At the r2SCAN level, indium on the silicon site in Ni4Hf3Ge2Si2 (C2/m) (1 in 6) shows an energy of substitution of 2.16 eV.
At the PBEsol level, Cr2Ti2C3 (10-11) (R-3m) (7.6 Å film) shows a mean nearest-neighbour distance of 1.928 Å, a vertical distance between the film's topmost and bottommost nuclei of 6.120 Å and a separation of the closest pair of atoms of 1.818 Å.